amorphous SiO2 slab bearing 4.1 OH per square nanometer of surface, band of the Si-O stretch of OH bonded to Si (mixed with the motion of the slab's own bonds; the higher in wavenumber of 2 such; one mode per cell) at the reacting site before the step O-H* + SiH2I2 → O-SiH2I* + HI, 1.5 nm² cell | rev-vdW-DF2 (remark: such values missed their lab check in r2SCAN+rVV10; one small patch, and a learned potential made the glass) | harmonic frequency ω 933 cm⁻¹